zincblende Si0.5Ge0.5 (space group F-43m), Zn_Si defect, an ordered alloy, charge 0, spin 1, about C3v symmetry; hybrid DFT (HSE06) (remark: probably depends on the cell's size); net spin magnetization summed over all Ge sites: 1.14 electrons; net spin magnetization summed over all Si sites: 0.69 electrons; net spin magnetization summed over all Zn sites: 0.17 electrons
A-type La2O3, N_O-Ge_La associate, charge +3, spin 1/2, on the O site with 4 La at a mean 2.39 Å, about C1 symmetry; PBEsol on HSE06 geometries; net spin magnetization summed over all Ge sites: 0.00 electrons; net spin magnetization summed over all La sites: 0.02 electrons; net spin magnetization summed over all N sites: 0.57 electrons; net spin magnetization summed over all O sites: 0.40 electrons
diamond-cubic Ge, Pt_Ge defect, at the measured lattice, charge -1, spin 1/2, about Cs symmetry; PBEsol on HSE06 geometries (remark: not a gapped ground state in this method; sensitive to the k-mesh); net spin magnetization summed over all Ge sites: 0.90 electrons; net spin magnetization summed over all Pt sites: 0.10 electrons